silver copper gold iodide (Ag₂Cu₃AuI₈) (space group No. 5) / DFT-HSE06 / density of states within about 0.4 eV of the Fermi energy: 0.544 states/eV per atom
potassium silver fluoride (KAgF₅) (space group No. 12) / DFT-HSE06 / density of states within about 0.2 eV of the Fermi energy: 0.059 states/eV per atom
cesium potassium indium oxide (CsKIn₂O₂) (space group No. 1) / DFT-HSE06 / mean atomic volume: 26 Å3/atom
intermetallic PdInPb (space group No. 46) / MACE-MPA-0 (machine-learned potential) / mean atomic volume: 23 Å3/atom
(100) intermetallic Fe₅Ga surface (space group No. 12), 10.4 Å film / DFT-r2SCAN / net magnetization: 2.2 Bohr magnetons per atom
intermetallic RhPt₂Al₃, thin (110)-oriented layer, about 8 Å thick / DFT-HSE06 / density of states within about 0.2 eV of the Fermi energy: 0.279 states/eV per atom
PdAsS (space group No. 198) / DFT-PBEsol / density of states within about 0.4 eV of the Fermi energy: 0.438 states/eV per atom
intermetallic Nb₂Ni₉Cu (space group No. 123), Cu-site Co, 1 in 4 / PET-OMat-S (machine-learned potential) / substitution energy E_sub: 0.5 eV